Crystal & Symmetry & Functional & Result \\
\hline
IrRh$_3$La$_2$As$_4$ & P$\bar{4}$m2 & DFT-r2SCAN & density of states at the Fermi energy 0.54 per eV per atom \\
GaMo4Se8 & R3m & DFT-r2SCAN & hole eff. mass (ab plane) 6.7 m0; hole effective mass along [001] 8.1 m0 \\
C$_8$H$_5$BrN$_2$S & P$\bar{1}$ & r2SCAN+rVV10 & valence-band separation E$_{v1}$ − E$_{v2}$ 0.15 eV \\
Rh$_3$GaO$_6$ & P2/m & DFT-r2SCAN & average Bader charge of Ga 1.92 e; average Bader charge of Rh 1.36 e; average Bader charge of O -1.00 e \\
Ba6AsN2Br3 & C2/m & r2SCAN+rVV10 & hole eff. mass (b direction) 2.7 m0; hole effective mass along [100] 3.9 m0; m$_h$* (⊥ ab plane) 11 m0 \\
YK$_2$RbI$_6$ & R3 & r2SCAN+rVV10 & E$_{form}$ -1.64 eV/atom \\
Zn$_2$AgMgBa$_2$ & Ibam & DFT-r2SCAN & elastic constant C$_{44}$ 7.5 GPa; elastic constant C$_{55}$ 20.4 GPa; elastic constant C$_{66}$ 15.3 GPa \\
Sr5Zn3 & I4/mcm & DFT-r2SCAN & J$_s$ 0.013 T; spin polarization at E$_F$ -19 % \\